First-principles data

compound; space group; functional; remark; mixing energy relative to CoFBr and NiFBr in the P21/m structure [meV atom⁻¹]
NiCo₃F₄Br₄; No. 8; HSE06; doubtful: it includes the strain energy of another functional's geometry; 0.301